1. ditungsten boride [I4/mcm, tetragonal], Y atom occupying a W lattice site (YW), substitution level 1/16: vdW-DF-cx DOS within ~0.4 eV of EF 0.513 states/eV per atom
2. Nb3MoN4 [P-6m2, hexagonal], B atom occupying a N lattice site (BN) (next to 6 Nb), substitution level 1/16: DFT (PBEsol) DOS within ~0.4 eV of EF 0.347 states/eV per atom
3. PdAu2Ag5 [Pbam, orthorhombic]: vdW-DF3-opt1 DOS within ~0.4 eV of EF 0.300 states/eV per atom
4. LaIrZn [P31m, trigonal]: mBEEF DOS within ~0.4 eV of EF 0.483 states/eV per atom
5. Zr5Ru6Al [Immm, orthorhombic], neutral vacancy on the Zr sublattice (VZr) (site 1 of 3), 24 atoms/cell: DFT (r2SCAN) DOS within ~0.4 eV of EF 0.500 states/eV per atom
6. MgNiSi3 [C2/m, monoclinic], Al atom occupying a Ni lattice site (AlNi), substitution level 1/10: DFT (PBEsol) DOS within ~0.4 eV of EF 0.263 states/eV per atom
7. HfZr15S8 [P3m1]: hybrid DFT (HSE06) DOS within ~0.4 eV of EF 0.347 states/eV per atom
8. Pt5NiGeSi2 [C2, monoclinic]: DFT (r2SCAN) DOS within ~0.4 eV of EF 0.316 states/eV per atom
9. Pd2Au7CuSn6 [Pm, monoclinic], Li atom occupying an Au lattice site (LiAu) (site 6 of 7), substitution level 1/14: r²SCAN+SOC DOS within ~0.4 eV of EF 0.336 states/eV per atom
10. CoPt2Cu4 [P1, triclinic]: v2-sregTM DOS within ~0.4 eV of EF 0.547 states/eV per atom, degree of spin polarisation around EF -37.99 %, maximum atom-resolved spin moment 1.883 Bohr magnetons
11. Cs2IrF2Br4 [C2/m, monoclinic], Al atom occupying an Ir lattice site (AlIr), substitution level 1/4: DFT (PBEsol) DOS within ~0.4 eV of EF 0.510 states/eV per atom, degree of spin polarisation around EF -43.13 %, total spin moment ms of the cell 3.962 Bohr magnetons, maximum atom-resolved spin moment 0.652 Bohr magnetons
12. TiNb3Co7Cu [Cm, monoclinic], neutral vacancy on the Nb sublattice (VNb) (next to 9 Co, 3 Cu, 3 Nb and 1 Ti), 36 atoms/cell: r²SCAN+rVV10 DOS within ~0.4 eV of EF 1.230 states/eV per atom
13. Ni2CuIn2 [P-3m1]: HISS DOS within ~0.4 eV of EF 0.342 states/eV per atom
14. palladium silicide [P31m, trigonal], Au atom occupying a Pd lattice site (AuPd) (4-fold site), substitution level 1/18: DFT (PBEsol) DOS within ~0.4 eV of EF 0.179 states/eV per atom
15. WMo2VS8 [P3m1], neutral S vacancy (site 2 of 8), 36-atom cell: rVV10 DOS within ~0.4 eV of EF 0.189 states/eV per atom, degree of spin polarisation around EF 3.39 %, total spin moment ms of the cell 1.264 Bohr magnetons, maximum atom-resolved spin moment 0.346 Bohr magnetons
16. Zr2Ta2Se7S [P-3m1], middle pair: HSE06+D3(BJ) DOS within ~0.4 eV of EF 0.296 states/eV per atom
17. Ti4N [Pm-3m, cubic], neutral native Ti interstitial (Ti_i), 35 atoms/cell: DFT (PBEsol) DOS within ~0.4 eV of EF 0.960 states/eV per atom
18. TiCuAl [Amm2, orthorhombic], neutral Cu-on-Ti antisite defect (CuTi) (next to 5 Al, 7 Cu and 4 Ti), 36 atoms/cell: r²SCAN+D3(BJ)-ATM DOS within ~0.4 eV of EF 0.536 states/eV per atom, degree of spin polarisation around EF -4.04 %, total spin moment ms of the cell 12.59 Bohr magnetons, maximum atom-resolved spin moment 1.149 Bohr magnetons
19. Ta2WMoS8 [P-6m2, hexagonal]: MS1 DOS within ~0.4 eV of EF 0.332 states/eV per atom
20. Y8Ge5S [I-4, tetragonal], Sb atom occupying a Ge lattice site (SbGe) (site 2 of 2), substitution level 1/10: DFT (PBEsol) DOS within ~0.4 eV of EF 0.671 states/eV per atom
21. Fe2CoPd3Ni2 [R3m, rhombohedral], Li atom occupying a Ni lattice site (LiNi) (next to 3 Fe, 6 Ni and 3 Pd), 25% Li substitution: DFT (r2SCAN) DOS within ~0.4 eV of EF 0.843 states/eV per atom, degree of spin polarisation around EF -62.28 %, total spin moment ms of the cell 19.41 Bohr magnetons, maximum atom-resolved spin moment 3.075 Bohr magnetons
22. La8Ru3Pt2 [P-1]: vdW-DF2 DOS within ~0.4 eV of EF 0.725 states/eV per atom
23. Zr2Pt4S6AsSe5 [Cm, monoclinic], far configuration: mBEEF DOS within ~0.4 eV of EF 0.202 states/eV per atom
24. CoNi6Ge [Amm2, orthorhombic], far configuration: hybrid DFT (HSE06) (remark: doubtful: the run may have ended in a false, metastable or unconverged electronic or spin state) DOS within ~0.4 eV of EF 0.272 states/eV per atom, degree of spin polarisation around EF -22.42 %, total spin moment ms of the cell 12.35 Bohr magnetons
25. Fe7Co5Pd2 [P4/mmm, tetragonal], Ir atom occupying a Co lattice site (IrCo) (13-fold site), 10% Ir substitution: DFT (PBEsol) DOS within ~0.4 eV of EF 0.879 states/eV per atom, degree of spin polarisation around EF -52.62 %, total spin moment ms of the cell 56.51 Bohr magnetons, maximum atom-resolved spin moment 2.933 Bohr magnetons
26. Ba2In7Al [P-4m2], neutral In-on-Al antisite, 40-atom cell: optB88-vdW DOS within ~0.4 eV of EF 0.315 states/eV per atom
27. V2W [C2/m, monoclinic]: hybrid DFT (HSE06) DOS within ~0.4 eV of EF 0.829 states/eV per atom
28. gamma-CuTi-type TiAg, W atom occupying an Ag lattice site (WAg), substitution level 1/16: WC DOS within ~0.4 eV of EF 0.669 states/eV per atom
29. Sn3Ge7 [Imm2, orthorhombic], neutral vacancy on the Sn sublattice (VSn) (site 3 of 3), 30 atoms/cell: DFT (PBEsol) DOS within ~0.4 eV of EF 0.267 states/eV per atom
30. Y2Zn3Ge [Fmmm, orthorhombic]: optPBE-vdW DOS within ~0.4 eV of EF 0.544 states/eV per atom
31. Hf3ZrRu4 [Pmmm]: r²SCAN+D3(BJ) DOS within ~0.4 eV of EF 0.247 states/eV per atom
32. CrCo4 [C2/m, monoclinic]: r²SCAN+rVV10 (remark: doubtful) DOS within ~0.4 eV of EF 1.010 states/eV per atom, degree of spin polarisation around EF -59.42 %, maximum atom-resolved spin moment 2.538 Bohr magnetons